Relaxed structures from a DFT study of an O vacancy near the interface of amorphous La2O3 on amorphous SiO2

They can include metastable forms and reference structures, such as a clean host or a free molecule. Learned potentials proposed many of the starting structures, and made any amorphous part.

A reaction's end (HLa36O123Si35, charge +1), relaxed in HSE06:
195
Lattice="11 0 0 0 11 0 0 0 26.0342" pbc="T T T"
Si 1.216 3.931 0.081
La 4.892 10.391 0.213
O 5.623 8.006 0.325
La 1.296 0.877 0.441
O 0.973 8.164 0.384
La 8.693 3.048 0.635
O 7.364 10.719 0.734
O 2.626 3.489 0.805
O 9.879 0.493 0.877
La 10.201 6.559 0.855
O 0.022 3.279 0.967
O 2.971 10.5 1.1
La 2.728 6.79 1.361
O 8.719 4.972 2.065
La 7.244 8.866 2.504
O 0.65 5.907 2.617
O 9.531 8.283 2.582
O 5.275 10.248 2.604
O 1.213 0.893 2.821
O 8.425 2.161 2.888
La 6.547 5.283 2.925
O 4.195 5.696 2.888
La 10.08 0.013 3.31
La 3.099 3.639 3.273
O 2.58 8.077 3.337
H 7.96 2.818 3.457
La 2.911 10.431 3.461
La 6.145 1.171 3.659
La 10.285 4.018 3.83
O 6.471 7.36 4.119
O 3.917 1.823 4.242
La 0.285 7.55 4.202
O 7.895 10.28 4.307
O 6.78 3.71 4.406
O 1.351 3.59 4.779
O 0.513 9.862 4.768
O 10.243 1.728 4.939
La 4.059 7.117 4.941
O 10.228 5.597 5.477
O 3.789 4.904 5.591
La 1.391 1.483 5.733
O 6.31 1.279 5.927
O 3.078 10.543 5.97
O 1.876 7.302 6.085
La 7.396 8.563 6.128
La 5.441 3.455 6.32
La 8.599 1.027 6.45
La 1.595 5.059 6.757
O 5.265 8.17 6.869
La 1.411 9.406 7.059
O 10.593 0.012 7.607
O 8.775 3.025 7.607
O 1.557 2.718 7.689
La 8.909 5.51 7.663
O 8.893 7.825 7.681
O 7.482 10.3 7.66
La 4.905 10.582 7.686
O 6.405 4.91 7.989
O 5.051 2.033 8.361
O 10.996 5.188 8.528
O 2.81 10.062 8.676
O 2.982 5.363 8.806
La 4.887 6.789 9.052
La 9.344 9.727 9.123
La 10.631 2.819 9.207
La 7.103 2.929 9.3
La 3.191 2.9 9.425
O 5.186 9.125 9.789
O 8.963 1.367 10.045
O 8.645 4.523 10.096
La 1.205 6.08 10.416
O 0.098 8.461 10.453
O 1.185 3.682 10.731
La 2.928 9.842 10.884
O 2.651 1.224 10.963
O 6.172 6.58 11.073
O 3.223 7.247 11.078
O 8.523 9.797 11.37
O 4.192 3.807 11.525
O 6.559 2.41 11.576
La 6.409 8.85 11.674
La 8.075 5.351 12.094
La 8.567 1.14 12.218
Si 5.416 3.183 12.411
O 4.888 10.549 12.407
La 2.015 2.604 12.608
O 10.672 6.236 12.598
La 10.296 8.727 12.611
La 4.271 6.094 12.767
O 0.028 1.491 13.004
O 1.544 9.703 13.018
O 8.826 3.376 13.235
O 6.03 4.468 13.162
O 1.954 5.058 13.2
O 4.644 2.096 13.387
O 8.203 7.59 13.353
Si 4.75 0.485 13.69
Si 0.567 5.622 13.807
O 5.699 7.694 13.843
O 9.534 10.69 13.962
O 3.317 0.223 14.407
Si 10.608 0.794 14.418
Si 2.044 10.205 14.455
O 6.069 0.312 14.638
Si 7.137 7.731 14.579
Si 9.44 3.498 14.712
O 10.736 4.503 14.656
O 0.93 6.857 14.859
O 0.88 0.101 15.181
O 9.935 2.043 15.267
O 2.518 8.902 15.307
O 3.499 6.364 15.397
O 7.337 9.131 15.385
O 8.269 4.094 15.691
O 7.407 6.572 15.685
Si 2.205 7.379 15.702
Si 6.686 10.5 15.905
O 5.608 4.78 16.174
Si 7.214 5.128 16.359
Si 4.2 5.438 16.594
O 7.794 0.398 16.666
O 5.469 10.218 16.931
O 3.077 4.33 16.964
O 2.036 7.359 17.311
O 0.872 2.989 17.715
O 4.421 6.444 17.842
Si 8.245 1.151 18.013
O 7.531 5.147 17.963
O 9.845 1.374 18.088
O 7.496 2.576 18.187
Si 2.307 3.57 18.167
Si 3.267 7.463 18.375
O 3.84 8.945 18.503
Si 5.127 9.897 18.466
O 3.277 2.357 18.594
Si 10.678 2.596 18.74
Si 8.042 3.93 18.899
O 9.661 3.841 18.962
O 6.417 9.173 19.166
O 4.753 0.261 19.253
O 7.842 0.323 19.326
O 1.93 4.555 19.405
Si 3.673 1.329 19.768
O 2.767 6.991 19.81
Si 7.538 9.94 20.054
O 0.309 2.19 20.181
O 2.365 0.555 20.316
O 8.95 9.181 20.305
O 7.48 4.032 20.419
Si 2.466 5.585 20.523
O 4.31 2.235 20.957
Si 1 1.021 21.062
O 3.841 4.918 21.052
O 10.952 10.81 21.128
O 0.259 8.219 21.266
Si 10.184 9.417 21.35
O 6.815 10.275 21.456
O 1.461 5.96 21.748
Si 4.29 3.588 21.824
Si 7.334 3.836 22.006
Si 1.295 7.501 22.285
O 2.81 8.124 22.257
O 5.757 3.837 22.434
O 1.435 1.575 22.524
O 7.926 2.413 22.556
O 8.025 5.061 22.784
O 9.507 9.466 22.809
Si 6.234 10.172 22.922
O 3.286 3.414 23.093
O 4.691 9.74 23.061
Si 3.837 8.415 23.45
O 6.257 0.62 23.655
Si 2.259 2.279 23.718
O 4.9 7.26 23.802
O 0.806 7.763 23.803
O 7.113 9.136 23.797
Si 7.439 1.707 23.94
O 8.893 7.183 24.041
Si 8.686 8.767 23.977
Si 8.225 5.711 24.248
O 8.645 0.908 24.697
O 3.217 1.479 24.739
O 1.183 3.05 24.685
O 3.026 8.698 24.838
O 0.907 10.314 24.814
O 6.885 2.793 24.976
O 6.804 5.954 25.009
Si 1.333 8.811 24.994
O 9.165 4.913 25.244
Si 5.445 6.806 25.287
O 9.138 9.345 25.42
La 4.659 3.459 25.492
O 1.163 5.501 25.927
O 4.402 5.715 25.862
Si 8.754 10.84 25.974
